Computed values

As (arsenic), two-dimensional (2D) nanosheet by DFT (r2SCAN) (remark: doubtful: the cell's symmetry or starting geometry may have kept it from a lower structure) => valence band maximum below the vacuum level 4.25 eV
Cd$_2$S$_3$Zn (100) in C2, 6.0 Å film by revPBE => valence band maximum below the vacuum level 5.91 eV